First-principles data

## Ba3Zr2S7 (I4/mmm), -0.8% biaxial strain in the (001) plane
PBE results
strain normal to the (001) plane: 0.478 %